crystal  case  method  lowest Ta–F bond order (Wiberg)  maximum Ta–F Wiberg bond index  Wiberg index for the tantalum–hydroxide bond
aqueous [TaF5(OH)]⁻  octahedral, singlet  ωB97M-V/SMD//B3LYP-D4 with no outer waters  0.62  0.67  1.02